At the r2SCAN level, CrMo2Cl9 [P1] shows a volumetric mass density of 3.41 g cm⁻³, a ΔE vs. competing phases of 58 meV/atom and a cohesive energy of the solid of 3.46 eV atom⁻¹.